Calculated properties

Q: What does DFT (PBEsol) give for Au (Fm-3m) (in shear on (111) along [1-10], other stresses relaxed) (remark: so low a stress is rough, and there may be a later peak)?
A: The true (Cauchy) shear stress when sheared by 17.5% is 0.56 GPa.

Task: estimate the r2SCAN+rVV10//rev-vdW-DF2 result for the reaction Ir(hfac)(CO)2* → Ir(CF3C(O)CC(CF3)O)(CO)2* + H* on Ir(211) precovered with 5.5 CH3 per nm² (1.82 nm² cell, hfac: hexafluoroacetylacetonate) (remark: the same calculation in rev-vdW-DF2 missed its lab check on clean surfaces' barriers).
Answer: activation energy from the adsorbed reactant 0.88 eV, E_TS relative to the gas-phase reactant -2.51 eV and transition-state destabilisation relative to the clean surface, both energies referenced to the gas (positive = less stable) 0.93 eV